Computed values

r2SCAN predicts that intermetallic NbPdCu2 (Pmmn) has a ΔEf of -0.10 eV atom⁻¹.
r2SCAN gives ordered Ta0.25Nb0.75Zn2 (P3m1) an elastic constant C11 of 287 GPa, an elastic constant C12 of 86.5 GPa, an elastic constant C13 of 96.5 GPa, an elastic constant C33 of 291 GPa, an elastic constant C44 of 91.3 GPa and an elastic constant C14 of 0.5 GPa.
HSE06 predicts that La2TiPt3Si4 (P-4m2) has a theoretical electronic band gap of 0.00 eV.
r2SCAN gives Ca4In3 (R-3) a ρλ along the worst axis of 30.1 ×10⁻¹⁶ Ω m².
r2SCAN predicts that the lanthanum iron copper silicide La3Fe2Cu2Si4 (Immm) has a largest local spin moment inside an integration sphere of 2.55 μB.
r2SCAN gives intermetallic CoPt (Pmma) a magnitude of the Co spin magnetic moment with spin-orbit coupling of 2.23 μB, a magnitude of the Pt spin magnetic moment with spin-orbit coupling of 0.44 μB and a net spin moment μS from a spin-orbit calculation of 2.53 μB per formula unit.
r2SCAN gives Li4RhH5 (I4/mmm) a lightness (L*) of 58, an a* value of 10, a colour coordinate b* of 26 and a chroma in the CIE L*a*b* colour space of 28.
r2SCAN predicts that B2O3 (P212121) has a bulk modulus of 178 GPa. In the lab, B2O3 (amorphous) shows a bulk modulus of 13 GPa (adiabatic).